First-principles data

In substituting for Si in Ba2Ga3Si (Fmmm) (1 in 4) was studied in r2SCAN+SOC, where its density of states within about 0.4 eV of the Fermi level equals 0.454 states/eV per atom.

A neutral missing phosphorus atom (v_{P}) (site 2 of 2) in Cd2P2O7 (P-1, No. 2) (44-atom simulation cell) was studied in HSE, where its calculated widest gap near the Fermi level equals 3.446 eV, its calculated gap between filled and empty levels equals 3.446 eV, its net spin moment of the cell equals 3 μB and its largest spin moment on one atom equals 0.887 μB.

An indium atom occupying an aluminum lattice site (In_{Al}) in Mg4Pt5Al (P4/mmm, No. 123) (1 out of 4) was studied in HISS, where its density of states within about 0.4 eV of the Fermi level equals 0.193 states/eV per atom.

Within HSE, the (001) surface plane of CoGeTe (Pbca, No. 61) (slab thickness = 11.0 Å) is found to have a calculated smallest direct gap of 1.025 eV. Experiment gives bulk CoGeTe (orthorhombic, Pbca) a band gap of 0.6 eV (approximate).

Within GGA-PBEsol, a neutral missing titanium atom (v_{Ti}) (site 2 of 2) in Ti2Se3 (P21/m, No. 11) (30-atom simulation cell) is found to have a density of states within about 0.4 eV of the Fermi level of 0.619 states/eV per atom.

Within HSE, SrB2C2 (I4/mcm) is found to have an electron effective mass of 0.76 electron masses.

Hf2Cu2SnSiAs2 (P-4m2) was studied in OFR2, where its density of states within about 0.4 eV of the Fermi level equals 0.195 states/eV per atom.

Within vdW-DF, an ultrathin sheet of PbO (Pnma, No. 62) (4 layers thick) is found to have a calculated band gap of 1.88 eV. As measured, bulk PbO (litharge (α, tetragonal), P4/nmm) has a band gap of 1.9 eV.

Within DFT-LDA, TaNbMo2 (P4/mmm, No. 123) (remark: doubtful: it includes the strain energy of another functional's geometry) is found to have a formation energy of -0.14 eV per atom.

Within PBEsol+D3(BJ), the (100) surface of NaAsS2 (C2/c) (13.2 Å film) is found to have an ionization energy of 5.03 eV.

A selenium atom occupying a nitrogen lattice site (Se_{N}) (site 2 of 3) in SrZnC2N4 (P21/m, No. 11) (1 out of 16) was studied in r²SCAN (remark: doubtful: the cell isn't fully relaxed), where its net spin moment of the cell equals 1 μB and its largest spin moment on one atom equals 0.199 μB.

Co substituting for Al in Cu2Sb-type MnAlGe (P4/nmm) (1 in 8) was studied in HSE, where its density of states within about 0.4 eV of the Fermi level equals 0.282 states/eV per atom, its spin polarisation near the Fermi level equals -20.33 %, its net spin moment of the cell equals 27.92 μB and its largest spin moment on one atom equals 3.562 μB.

Within HSE, a film with its surfaces parallel to the (001) planes of MgZrN2 (thickness ≈ 11 Å, indexed as {11-20} in the underlying hexagonal cell, Ca substituted for the outermost Mg) is found to have an electron affinity of 1.35 eV.

CaScSe2 (P4/nmm, No. 129) was studied in r2SCAN+rVV10, where its density of states within about 0.2 eV of the Fermi level equals 0.343 states/eV per atom.

A cadmium atom occupying a gallium lattice site (Cd_{Ga}) in SrPtGa (P-6m2, No. 187) (1 out of 8) was studied in SCAN, where its density of states within about 0.4 eV of the Fermi level equals 0.537 states/eV per atom.

Pd substituting for Pt in PtNi3CuAl3 (P4mm) (1 in 4) was studied in rev-vdW-DF2, where its density of states within about 0.4 eV of the Fermi level equals 0.416 states/eV per atom.

A neutral missing gallium atom (v_{Ga}) (site 1 of 3) in InGa5AsSb5 (P2, No. 3) (24-atom supercell, elemental reference states) was studied in r²SCAN (remark: doubtful: the k-mesh, or the interpolation on it, may be too coarse), where its formation energy equals 2.20 eV.

Within HSE, a nickel atom occupying a platinum lattice site (Ni_{Pt}) (6-fold site) in Pt3Se4 (I41/amd, No. 141) (1 out of 12) is found to have a substitution energy of 0.30 eV.

A cobalt atom occupying a platinum lattice site (Co_{Pt}) in PtZn3 (Pmmn, No. 59) (1 out of 8) was studied in PET-OMat-S (machine-learned potential), where its substitution energy equals 1.43 eV.

Sb substituting for S (site 5 of 8) in CdHg2Zn5S8 (P3m1) (1 in 24) was studied in r²SCAN, where its substitution energy equals 3.11 eV.

Within PET-OMat-S (machine-learned potential), NbCo2Cu (Fm-3m) is found to have a volume of 12.6 Å³ per atom.

Within r2SCAN+SOC, CaIrP (I41md) is found to have a density of states within about 0.2 eV of the Fermi level of 0.368 states/eV per atom.

A neutral silver antisite on the gold site (Ag_{Au}) in Au2AgAl (P4/mmm, No. 123) (32-atom supercell, elemental reference states) was studied in GGA-PBEsol, where its formation energy equals 0.31 eV.

A film with its surfaces parallel to the (100) planes of BaPdGe3 (approximately 9 Å thick, with Ni on the outermost Pd sites) was studied in HSEsol, where its calculated band gap equals 0.00 eV.